compound; symmetry; system; theory; remark; result
cubic trinickel aluminide (Ni3Al); Pm-3m, No. 221; P interstitial defect, ground-state site, P–Ni coordination number 6, phosphorus uptake from PH3 with H2 evolution; PBEsol on rescaled r2SCAN geometries; "not checked against measurements; run without spin, though r2SCAN would give the crystal moments"; "solution energy (without zero-point energy) 0.04 eV; solution energy (with zero-point energy from r2SCAN) -0.11 eV"
added Fe atom in a-SiN:H (H content 20 at.%); -; -1 charge state, Fermi level at the middle of the gap, averaged over supercells using the most stable site in each; HSE06 on r2SCAN geometries; "not checked against measurements; the glass is a bond-switching model; the glass settled further in some cells; this method may prefer other sites"; solution energy (against a free Fe atom) -1.46 eV
ZrSiO4 in non-crystalline form; -; one Ar atom, most stable site in a single supercell, center 2.8 Å from the nearest unperturbed host atom, shortest guest–host distance d(Ar–O) = 2.91 Å; r2SCAN on r2SCAN+rVV10 geometries; "not checked against measurements; a learned potential made the glass"; solution energy (from the free gas, negative if bound) 0.14 eV
cubic tungsten mononitride (WN); Pm-3m, No. 221; Pd replacing W; PBEsol on r2SCAN geometries; not checked against measurements; solution energy (against bulk Pd and bulk W) 3.32 eV
cubic rhodium aluminide (RhAl); Pm-3m, No. 221; Au replacing Al; RPBE on r2SCAN geometries; not checked against measurements; solution energy (against bulk Au and bulk Al) 2.26 eV
Ta2C; P-3m1; Os on C's site; DFT (r2SCAN); not checked against measurements; solution energy (against bulk Os and diamond) 7.82 eV
cubic trimolybdenum silicide (Mo3Si); Pm-3n, No. 223; Au replacing Si; optB86b-vdW on r2SCAN geometries; not checked against measurements; solution energy (against bulk Au and bulk Si) 1.81 eV
hexagonal dipalladium silicide (Pd2Si); P-62m, No. 189; Zr replacing Si, most stable of the symmetry-inequivalent sites; DFT (r2SCAN); not checked against measurements; solution energy (against bulk Zr and bulk Si) 0.46 eV
MoN; Pnma; Re on Mo's site, rich limits set by the pure elements or spontaneous vacancies, ignoring other compounds; DFT (r2SCAN); "not checked against measurements; the perfect host can distort, which makes this less sure"; "solution energy (Mo-rich, Re from bulk Re) 1.30 eV; solution energy (N-rich, Re from bulk Re) 0.28 eV"
added Be atom in a-SiN:H (H content 20 at.%); -; charge state 0, ground-state site in each structural model, averaged over models; PBEsol on r2SCAN geometries; "not checked against measurements; the glass is a bond-switching model; the glass settled further in some cells; the guest binds to a flaw of the glass in some cells; this method may prefer other sites"; "solution energy (against bulk Be) -1.25 eV; solution energy (against a free Be atom) -5.24 eV"
RuAl; Pm-3m; Y on Al's site, rich limits set by the pure elements or spontaneous vacancies, ignoring other compounds; PBEsol on r2SCAN geometries; not checked against measurements; "solution energy (Ru-rich, Y from bulk Y) 0.58 eV; solution energy (Al-rich, Y from bulk Y) 1.83 eV"
densified glassy SiO2 with a single Rh interstitial; -; charge state 0, ground-state site in each structural model, averaged over models; PBEsol on r2SCAN geometries; "not checked against measurements; the glass is a bond-switching model"; "solution energy (against bulk Rh) 4.24 eV; solution energy (against a free Rh atom) -2.44 eV"
NbAl3; I4/mmm; N trapped at a vacancy of Al, the lowest of the inequivalent Al sites, N next to 3 Al and 2 Nb, including the vacancy's formation, N taken from NH3 with release of H2, removed Al referred to the pure element; r2SCAN+rVV10 on rescaled r2SCAN geometries; not checked against measurements; "solution energy (without zero-point energy) 2.72 eV; solution energy (with zero-point energy from r2SCAN) 2.30 eV"
hexagonal tantalum disilicide (TaSi2); P6_222, No. 180; Cd replacing Si; PBEsol on r2SCAN geometries; not checked against measurements; solution energy (against bulk Cd and bulk Si) 2.18 eV
Sn atom inserted into amorphous Si2N2O; -; charge state 0, ground-state site in each structural model, averaged over models; DFT (r2SCAN); "not checked against measurements; a learned potential made the glass; the guest binds to a flaw of the glass in some cells"; "solution energy (against bulk Sn) 1.46 eV; solution energy (against a free Sn atom) -1.66 eV"
orthorhombic molybdenum hemicarbide (Mo2C); Pbcn, No. 60; Ti interstitial defect; optB86b-vdW on r2SCAN geometries; not checked against measurements; solution energy (against bulk Ti) 3.94 eV
cubic ruthenium monosilicide (RuSi); Pm-3m, No. 221; Cr replacing Ru, chemical potentials bounded by the elemental phases or spontaneous vacancy formation, competing compounds not considered; optB86b-vdW on r2SCAN geometries; "not checked against measurements; may not be converged with the cell's size"; "solution energy (Ru-rich, Cr from bulk Cr) 0.19 eV; solution energy (Si-rich, Cr from bulk Cr) -0.41 eV"
cubic tantalum(IV) carbide (TaC); Fm-3m, No. 225; Os interstitial defect; RPBE on r2SCAN geometries; not checked against measurements; solution energy (against bulk Os) 9.80 eV
MoSi2; I4/mmm; K on Si's site; RPBE on r2SCAN geometries; "not checked against measurements; may not be converged with the cell's size"; solution energy (against bulk K and bulk Si) 6.71 eV
Co atom inserted into amorphous Y2Si2O7; -; +2 charge state, Fermi level at the middle of the gap, averaged over supercells using the most stable site in each; HSE06 on r2SCAN geometries; "not checked against measurements; a learned potential made the glass"; solution energy (against a free Co atom) -3.36 eV
cubic Mo3Al; Pm-3n, No. 223; Pt replacing Al; optB86b-vdW on r2SCAN geometries; not checked against measurements; solution energy (against bulk Pt and bulk Al) 0.60 eV
extra Rh atom in borophosphosilicate glass at a 3:2:14 ratio of B to P to Si; -; +1 charge state, Fermi level at the middle of the gap, averaged over supercells using the most stable site in each; DFT (r2SCAN); "not checked against measurements; the glass is a bond-switching model"; "solution energy (against bulk Rh) 3.02 eV; solution energy (against a free Rh atom) -2.39 eV"
Rh atom inserted into amorphous Al3O3N; -; +3 charge state, Fermi level at the middle of the gap, averaged over supercells using the most stable site in each; HSE06 on r2SCAN geometries; "not checked against measurements; a learned potential made the glass; the glass settled further in some cells"; solution energy (against a free Rh atom) -0.01 eV
tetragonal titanium trialuminide (TiAl3); I4/mmm, No. 139; Os replacing Ti; RPBE on r2SCAN geometries; not checked against measurements; solution energy (against bulk Os and bulk Ti) 0.59 eV
hexagonal tantalum diboride (TaB2); P6/mmm, No. 191; Pd replacing B; RPBE on r2SCAN geometries; not checked against measurements; solution energy (against bulk Pd and bulk B) 1.91 eV
cubic nickel monoaluminide (NiAl); Pm-3m, No. 221; Re replacing Ni; optB86b-vdW on r2SCAN geometries; not checked against measurements; solution energy (against bulk Re and bulk Ni) 1.42 eV
extra Fe atom in FSG dielectric (SiOF) (7% F); -; +2 charge state, Fermi level at the middle of the gap, averaged over supercells using the most stable site in each; HSE06 on r2SCAN geometries; "not checked against measurements; the glass is a bond-switching model"; solution energy (against a free Fe atom) -1.12 eV
Mo atom inserted into amorphous TaC; -; relaxed from the largest voids, site-averaged; PBEsol on r2SCAN geometries; "not checked against measurements; a learned potential made the glass; an estimate, as the glass settled further at some sites; the glass settled further at some sites"; solution energy (against bulk Mo) -0.78 eV
Nb4N3; I4/mmm; Cd on N's site, the lowest of the inequivalent sites; PBEsol on r2SCAN geometries; not checked against measurements; solution energy (against bulk Cd and N2) 9.69 eV
hexagonal titanium carbosilicide (Ti3SiC2); P6_3/mmc, No. 194; Mo interstitial defect; optB86b-vdW on r2SCAN geometries; not checked against measurements; solution energy (against bulk Mo) 2.30 eV
an extra Y atom in organosilicate glass (SiCOH) with one methyl group to three Si; -; charge +2, Fermi level at mid-gap, mean over cells' lowest sites; DFT (r2SCAN); "not checked against measurements; the glass is a bond-switching model"; "solution energy (against bulk Y) 0.48 eV; solution energy (against a free Y atom) -3.63 eV"
hexagonal niobium diboride (NbB2); P6/mmm, No. 191; Cl bound to the B vacancy, Cl adjacent to 1 B, including the cost of creating the vacancy, HCl as Cl source with H2 as by-product, elemental reservoir for the removed B; PBEsol on rescaled r2SCAN geometries; "not checked against measurements; the real crystal is probably full of vacancies, unlike this ideal one"; "solution energy (without zero-point energy) 8.93 eV; solution energy (with zero-point energy from r2SCAN) 8.93 eV"